r²SCAN on HSE06 geometries gives the Zn_Al–Ca_Al center in wurtzite aluminum nitride (charge +1, spin 3/2, about Cs symmetry, nucleus: Al with 4 N at 1.86 to 1.89 Å, 3.97 Å from the atom with the most spin, mean of 2 alike) (remark: a state with opposed spins is lower; the ground state is unsure) a ²⁷Al C_Q of -3.06 MHz and a Voronoi atomic spin population ρ of -0.003 electrons. HSE06 gives the Zn_Al–Si_Al center in alpha-aluminum oxide [R3̄c, no. 167] (charge +1, spin 1/2, about C1 symmetry, nucleus: Al with 6 O at 1.85 to 1.97 Å, 1.86 Å from the atom with the most spin) a ²⁷Al C_Q of 2.96 MHz, an electric field gradient asymmetry parameter of 0.51, a Voronoi atomic spin population ρ of -0.003 electrons, a s-orbital spin population in the atom's PAW sphere of -0.001 electrons, a site-projected net spin of p character (PAW sphere) of -0.001 electrons and a N_d↑ − N_d↓ in the atom's PAW sphere of -0.001 electrons.